formula  symmetry  system  method  remark  result
Mn3Fe2Ge3  P63/mcm  Os substituting for Fe, 1 in 8  GGA-PBEsol  -  density of electronic states g(E) within roughly 0.4 eV on either side of the Fermi level 0.768 states/eV per atom; near-E_F spin polarization -46.74 %; total spin magnetic moment of the cell 47.01 Bohr magnetons; maximum local spin moment 2.988 Bohr magnetons
Ba3 Cl2 Si1  Immm  (100) facet, 11.7 Å thick film  GGA-PBEsol  -  γ_surf 0.6 J m⁻²
Ba-Ca-Au-Sn compound Ba₂CaAu₃Sn₄  P-4m2  neutral Ba self-interstitial, 30-site supercell, all Δμ = 0 relative to the elemental phases  WC  doubtful: it includes the strain energy of another functional's geometry  energy of formation 0.6 eV
ordered SrPtAl₀.₅Ga₁.₅Si  C2  -  SG4  -  atomic volume 19 Å3/atom
Al2 As1 Ga1 N2  P1  -  HSE12s+SOC  -  density of electronic states g(E) within roughly 0.4 eV on either side of the Fermi level 0.037 states/eV per atom
Mg-Ni-In compound MgNiIn₅  P4/mmm  -  MS-B86bl  -  density of electronic states g(E) within roughly 0.4 eV on either side of the Fermi level 0.422 states/eV per atom
Y3PtGa3Sn2  P31m  neutral Sn vacancy, 27-atom cell  GGA-PBEsol  -  density of electronic states g(E) within roughly 0.4 eV on either side of the Fermi level 0.449 states/eV per atom
CoC4N2H4Cl2  -  sheet  DFT-LDA  -  maximum local spin moment 2.496 Bohr magnetons